Simulation summary

rhombohedral NaBiS2 (R3m), ordering with R3m symmetry, 55% of pairs unlike by HSE => energy difference ΔE with respect to the R3m arrangement having 40% dissimilar-atom pairs 18.18 meV per atom
rhombohedral ordered GeSe0.5Te0.5 (R3m), ordering with R3m symmetry, 55% of pairs unlike by TPSS (remark: doubtful: it includes the strain energy of another functional's geometry) => energy difference ΔE with respect to the R3m arrangement having 40% dissimilar-atom pairs 5.603 meV per atom